Simulation summary

* BaPt2Sn intermetallic in P6_3/mmc, No. 194, (10-12) surface plane: r2SCAN γ_surf 0.85 J m⁻²
* SrCa2SnTe4 in Pmm2, (111) surface: r2SCAN γ_surf 0.35 J m⁻²
* Ba2Ca2LaFe5O13 in Ima2, No. 46, (110) surface plane: r2SCAN+U γ_surf 1.24 J m⁻²
* Ca2SiS4 in Pnma, No. 62, (100) surface plane: r2SCAN γ_surf 0.60 J m⁻²